When interstitial H in non-crystalline Ga-Zn oxide of metal ratio Ga:Zn = 2:1 is calculated with r²SCAN (remark: a learned potential made the glass; not checked against measurements; the RPA puts such levels lower in energy), the s.d. across samples of the charge transition level (CTL) for +1/-1 (each charge at its own lowest-energy site, hydride-only data for charge -1) is 0.21 eV and the spread (σ) between samples of the ε(+1/-1) level, each charge at its own most stable site is 0.17 eV.
We ran HSE on interstitial H in a-InGaZnO4 cooled at a rate of 270 K ps⁻¹ (remark: a learned potential made the glass; not checked against measurements; the RPA puts such levels lower in energy; some of its traps are shallow in r2SCAN, and may ionise in a larger cell) and found that its spread (σ) between samples of the ε(+1/-1) level, each charge at its own most stable site is 0.25 eV.
When H interstitial in 10:1:1 (In:Ga:Zn) amorphous In-Ga-Zn oxide is calculated with r²SCAN (remark: a learned potential made the glass; not checked against measurements; the RPA puts such levels lower in energy), the s.d. across samples of the charge transition level (CTL) for +1/-1 (each charge at its own lowest-energy site, hydride-only data for charge -1) is 0.09 eV.
We ran HSE on interstitial H in non-crystalline In-Zn oxide of metal ratio In:Zn = 2:1 (remark: a learned potential made the glass; not checked against measurements; the RPA puts such levels lower in energy; some of its traps are shallow in r2SCAN, and may ionise in a larger cell) and found that its spread (σ) between samples of the ε(+1/-1) level, each charge at its own most stable site is 0.12 eV.
When interstitial H in amorphous In-Zn oxide (In:Zn = 1:2) is calculated with r²SCAN (remark: a learned potential made the glass; not checked against measurements; the RPA puts such levels lower in energy; some of its traps are shallow in r2SCAN, and may ionise in a larger cell), the spread (σ) between samples of the ε(+1/-1) level, each charge at its own most stable site is 0.09 eV.
We ran DD-PBE0 on H interstitial in 1:2:1 (In:Ga:Zn) amorphous In-Ga-Zn oxide (remark: a learned potential made the glass; not checked against measurements) and found that its s.d. across samples of the charge transition level (CTL) for +1/-1 (each charge at its own lowest-energy site, hydride-only data for charge -1) is 0.19 eV and its spread (σ) between samples of the ε(+1/-1) level, each charge at its own most stable site is 0.23 eV.
When oxygen vacancy (V_O) in amorphous indium gallium zinc oxide with In:Ga:Zn = 1:3:6 is calculated with HSE (remark: a learned potential made the glass; not checked against measurements; the RPA puts such levels lower in energy), the spread (σ) between samples of the ε(+2/0) level, each charge at its own most stable site is 0.12 eV.
When oxygen vacancy in amorphous In–Ga–O (In:Ga = 2:1) is calculated with r²SCAN (remark: a learned potential made the glass; not checked against measurements; the RPA puts such levels lower in energy; some of its traps are shallow in r2SCAN, and may ionise in a larger cell), the spread (σ) between samples of the ε(+2/0) level, each charge at its own most stable site is 0.09 eV.
When H interstitial in 2:1:1 (In:Ga:Zn) amorphous In-Ga-Zn oxide is calculated with HISS (remark: a learned potential made the glass; not checked against measurements; some of its traps are shallow in r2SCAN, and may ionise in a larger cell), the spread (σ) between samples of the ε(+1/-1) level, each charge at its own most stable site is 0.22 eV.
We ran HSE06 (relaxed in HSE06) on H interstitial in 4:1:1 (In:Ga:Zn) amorphous In-Ga-Zn oxide (remark: a learned potential made the glass; not checked against measurements; the RPA puts such levels lower in energy) and found that its s.d. across samples of the charge transition level (CTL) for +1/-1 (each charge at its own lowest-energy site, hydride-only data for charge -1) is 0.17 eV.